ZrAlB4 (Pmmm) was studied in PET-MAD-S 1.6 (machine-learned potential), where its B$_0$ equals 180 GPa.